HISS run on monoclinic hafnia, La-vacancy pair (LaHf–VO), O site surrounded by 3 Hf atoms averaging 2.08 Å away, m_tot(q = +1) = 0 μB, m_tot(q = 0) = 1 μB (remark: this method missed its lab check) finished: transition level above valence band (+1/0) = 4.57 eV, transition level below conduction band (+1/0) = 2.01 eV
r2SCAN run on quartz (silicon dioxide) (P3_221), Na in an interstitial position (Na_i), M_tot = 1 μ_B at q = 0, M_tot = 0 μ_B at q = -1, metastable state at q = 0 (remark: one charge is never the lowest (negative U); this method missed its lab check) finished: transition level above valence band (0/-1) = 4.59 eV, transition level below conduction band (0/-1) = 2.02 eV
dielectric-dependent range-separated hybrid r2SCAN run on Cl-on-N defect in suspended monolayer β-ZrNCl (remark: depends on the cell's size; the same atoms are lower as another defect; such values missed their lab check) finished: transition level above valence band (+1/0) = 2.96 eV, transition level below conduction band (+1/0) = 0.92 eV, transition level relative to the vacuum level (+1/0) = -5.01 eV
HSE06 run on anatase TiO2 (I41/amd), Ge on Ti's site (remark: the carriers may be the host's own; a charge may not be stable; the host's gap is unsure) finished: transition level above valence band (+2/0) = 0.78 eV, transition level below conduction band (+2/0) = 2.90 eV
DD-RSH-CAM run on diamond-cubic Ge (Fd-3m), Ba on Ge's site (remark: an unsure finite-size correction; not converged with the cell's size; spin-orbit coupling matters here, and is left out; a charge may not be stable; this method missed its lab check) finished: transition level above valence band (0/-1) = 0.28 eV, transition level below conduction band (0/-1) = 0.43 eV
rev-vdW-DF2 run on Cl_Bi in free-standing monolayer BiOCl (remark: such values missed their lab check) finished: transition level above valence band (+2/0) = 0.10 eV, transition level below conduction band (+2/0) = 2.66 eV, transition level relative to the vacuum level (+2/0) = -7.56 eV
DD-r2SCAN run on Si (silicon), C-H pair (C_Si–H_i), spin-polarized, total moment 1 μB at charge state 0 and 0 μB at charge state -1 finished: transition level above valence band (0/-1) = 1.09 eV, transition level below conduction band (0/-1) = 0.06 eV
HSE06 run on ordered Sc0.125Al0.875N (Cm), W in an interstitial position (W_i), alloy with ordered site occupancies (remark: a lower state may be missing; spin-orbit coupling matters here, and is left out; less sure for a partly filled d or f shell; the host's gap may be too narrow; this method missed its lab check) finished: transition level above valence band (+5/+4) = 0.86 eV, transition level below conduction band (+5/+4) = 4.52 eV, transition level above valence band (+4/+3) = 1.51 eV, transition level below conduction band (+4/+3) = 3.86 eV, transition level above valence band (+3/+2) = 2.24 eV, transition level below conduction band (+3/+2) = 3.13 eV